Li$_2$BeSiTe$_4$ (I$\bar{4}$), 6 GPa
functional: GGA-PBEsol
min. optical phonon freq. at Γ (imag. as negative): 35.83 cm⁻¹

Cd$_2$Hg$_2$ZnS$_5$ (Cm)
functional: r²SCAN
min. optical phonon freq. at Γ (imag. as negative): 22.22 cm⁻¹

La3In2Ga (P-3m1)
functional: PET-OMAD-S (machine-learned potential)
min. optical phonon freq. at Γ (imag. as negative): 37.91 cm⁻¹

YPdRhGe$_2$ (I$\bar{4}$m2)
functional: GGA-PBEsol
min. optical phonon freq. at Γ (imag. as negative): 116.7 cm⁻¹
phonon resistivity ρ$_{ph}$ perpendicular to c at T = 300 K: 60.36 μΩ-cm
phonon-limited resistivity along the c axis at 300 K: 24.26 μΩ-cm
λ$_e$-ph: 0.485
average distance an electron travels between collisions at 300 K: 5.607 nm

Ag$_2$CuAl$_9$ (P$\bar{3}$m1)
functional: HSE12s
min. optical phonon freq. at Γ (imag. as negative): 44.99 cm⁻¹

Al$_2$NP (P3m1)
functional: BEEF-vdW
min. optical phonon freq. at Γ (imag. as negative): 87.03 cm⁻¹

PdGeTe (Pmn2$_1$)
functional: GGA-PBEsol
min. optical phonon freq. at Γ (imag. as negative): 77.35 cm⁻¹
λ$_e$-ph: 0.333
average distance an electron travels between collisions at 300 K: 9.097 nm

CaCu$_4$P$_2$ (R$\bar{3}$m), under biaxial strain of +1% in the (0001) plane, other dimensions fixed
functional: PET-OMAD-S (machine-learned potential)
min. optical phonon freq. at Γ (imag. as negative): 83.54 cm⁻¹

In$_3$Al$_2$As$_3$Sb$_2$ (R3m), (10$\bar{1}$0) in-plane biaxial strain of +1.5%
functional: MACE-MPA-0 (machine-learned potential)
min. optical phonon freq. at Γ (imag. as negative): 25.87 cm⁻¹

Ag2CdSnTe4 (I-42m)
functional: GGA-PBEsol
min. optical phonon freq. at Γ (imag. as negative): 28.20 cm⁻¹

Cd7HgS8 (P3m1)
functional: r²SCAN
min. optical phonon freq. at Γ (imag. as negative): 17.90 cm⁻¹
lattice thermal conductivity (κ$_{xx}$ + κ$_{yy}$ + κ$_{zz}$)/3 at 300 K: 3.936 W/m-K
κ$_{lat}$ ⊥ c at 300 K: 4.781 W/m-K
c-axis phonon thermal conductivity κ$_{ph}$ at T = 300 K: 2.244 W/m-K
average lattice thermal conductivity of the isotopically pure crystal at 300 K: 4.062 W/m-K

BaAgZn$_2$Ga (Imm2), 2 GPa
functional: MACE-MPA-0 (machine-learned potential)
min. optical phonon freq. at Γ (imag. as negative): 45.60 cm⁻¹

Sr2PtH4 (I4/mmm)
functional: r²SCAN
min. optical phonon freq. at Γ (imag. as negative): 83.50 cm⁻¹

CaCdZnS$_3$ (Cm)
functional: r²SCAN
min. optical phonon freq. at Γ (imag. as negative): 53.97 cm⁻¹
orientationally averaged electronic relative permittivity ε$_r$,∞: 4.695
long-wavelength index of refraction (isotropic average): 2.167

BaZnAl3 (I-4m2)
functional: HSE
min. optical phonon freq. at Γ (imag. as negative): 88.68 cm⁻¹

CsYTe2 (R3m)
functional: r²SCAN
min. optical phonon freq. at Γ (imag. as negative): 51.67 cm⁻¹
lattice thermal conductivity (κ$_{xx}$ + κ$_{yy}$ + κ$_{zz}$)/3 at 300 K: 1.840 W/m-K
κ$_{lat}$ ⊥ c at 300 K: 2.135 W/m-K
c-axis phonon thermal conductivity κ$_{ph}$ at T = 300 K: 1.250 W/m-K
average lattice thermal conductivity of the isotopically pure crystal at 300 K: 1.847 W/m-K

alpha-SrSiO3 (C2/c), +1.2% biaxial strain in the (001) plane
functional: r²SCAN
min. optical phonon freq. at Γ (imag. as negative): 87.17 cm⁻¹
orientationally averaged electronic relative permittivity ε$_r$,∞: 2.619
long-wavelength index of refraction (isotropic average): 1.618
expt.: unstrained SrSiO3 (C2/c): refractive index 1.599 (at 589 nm, middle principal value)

InCdF$_3$ (Pm$\bar{3}$m)
functional: GGA-PBEsol
min. optical phonon freq. at Γ (imag. as negative): -92.16 cm⁻¹
orientationally averaged electronic relative permittivity ε$_r$,∞: 3.646
long-wavelength index of refraction (isotropic average): 1.909
optical anisotropy Δn (n$_e$ − n$_o$): 0.000

TaVGe (Imma)
functional: MACE-MPA-0 (machine-learned potential)
min. optical phonon freq. at Γ (imag. as negative): 72.15 cm⁻¹

cassiterite (SnO$_2$), (100) in-plane biaxial strain of -3.6%
functional: r²SCAN
min. optical phonon freq. at Γ (imag. as negative): 136.2 cm⁻¹

Cu$_2$GeS$_3$ (Imm2)
functional: r²SCAN
min. optical phonon freq. at Γ (imag. as negative): 68.52 cm⁻¹

CdZnSeTe (Cc)
functional: Stillinger-Weber (force field)
min. optical phonon freq. at Γ (imag. as negative): 86.35 cm⁻¹

HfCuGe (P6$_3$/mmc)
functional: HISS
min. optical phonon freq. at Γ (imag. as negative): 67.32 cm⁻¹

SC16 GaAs, uniaxially strained by +3% along [001]
functional: SevenNet-l3i5 (machine-learned potential)
min. optical phonon freq. at Γ (imag. as negative): 58.52 cm⁻¹

ScSb$_3$Se$_2$Te$_4$ (R3m)
functional: rVV10
min. optical phonon freq. at Γ (imag. as negative): 19.68 cm⁻¹

Rh$_3$CuGa$_2$ (P$\bar{3}$m1)
functional: HSE
min. optical phonon freq. at Γ (imag. as negative): 142.2 cm⁻¹

Ca2CuB (R3m)
functional: SevenNet-l3i5 (machine-learned potential)
min. optical phonon freq. at Γ (imag. as negative): 119.2 cm⁻¹

CrGa2S4 (P-3m1), +1.5% biaxial strain in the (0001) plane
functional: rVV10
min. optical phonon freq. at Γ (imag. as negative): 28.35 cm⁻¹

Ba2RuInO6 (Fm-3m)
functional: GGA-PBEsol
remark: not the ground state
min. optical phonon freq. at Γ (imag. as negative): -44.42 cm⁻¹

Ge$_4$AsP$_3$ (I4mm), 6 GPa
functional: r²SCAN
min. optical phonon freq. at Γ (imag. as negative): 80.34 cm⁻¹

In$_2$PAs (P3m1)
functional: GGA-PBEsol
min. optical phonon freq. at Γ (imag. as negative): 43.74 cm⁻¹
lattice thermal conductivity (κ$_{xx}$ + κ$_{yy}$ + κ$_{zz}$)/3 at 300 K: 30.18 W/m-K
κ$_{lat}$ ⊥ c at 300 K: 29.83 W/m-K
c-axis phonon thermal conductivity κ$_{ph}$ at T = 300 K: 30.86 W/m-K
average lattice thermal conductivity of the isotopically pure crystal at 300 K: 30.27 W/m-K

Cs5CuO2Te (P4/mmm), at 1 GPa
functional: GGA-PBEsol
min. optical phonon freq. at Γ (imag. as negative): 31.51 cm⁻¹